First-principles data

r2SCAN run on orthorhombic Ba3Ca3Ag4 (space group Amm2) finished: shear modulus = 9.9 GPa, modulus of elasticity = 26.2 GPa, Poisson's coefficient ν = 0.32, crystallographic density D_x = 4.60 g/cc, bulk modulus under hydrostatic loading = 24.2 GPa, universal elastic anisotropy (A_U) = 1.2
r2SCAN+rVV10 run on C22H16Ag4N14O12 (space group P-1) finished: E_f = -0.43 eV atom⁻¹
r2SCAN run on monoclinic Sc2Pt2Ga3Ge (space group Cm) finished: reflectance (λ = 450 nm) = 49 %, reflectance (λ = 550 nm) = 53 %, reflectance (λ = 633 nm) = 54 %, reflectance (λ = 650 nm) = 54 %
r2SCAN run on SrNi6Al12 (space group R-3m) finished: plasma frequency ω_p = 2.55 eV, v_F,rms = 3.53 ×10⁵ m/s, ρ_0λ product = 30.0 ×10⁻¹⁶ Ω m², ω_p,min = 2.25 eV, largest intraband plasma frequency = 3.05 eV, ρλ product along the best axis = 22.9 ×10⁻¹⁶ Ω m²
r2SCAN run on tetragonal LaSnOS2 (space group P4/nmm) finished: imaginary part of the dielectric constant due to interband transitions at 3 eV = 4.4, imaginary part of the dielectric constant due to interband transitions at 5 eV = 6.1
r2SCAN run on tetragonal Ba3Y2O5Cl2 (space group I4/mmm) finished: bulk modulus K = 72 GPa
r2SCAN run on NbV2Au2 (space group I4/mmm) finished: Re ε_r at 633 nm wavelength = 6.3, imaginary relative permittivity (2nk) at 633 nm = 30
HSE06 run on monoclinic LaAuSnTe3 (space group P21/m) finished: calculated smallest direct gap = 1.21 eV, bandgap calculated with spin–orbit coupling (SOC) = 0.81 eV, calculated lowest direct energy gap with spin–orbit effects = 1.15 eV